First-principles data

CdPb5SeTe5 [P3m1], -1.6% (0001) biaxial strain / HSE03 / calculated bandgap energy: 0.72 eV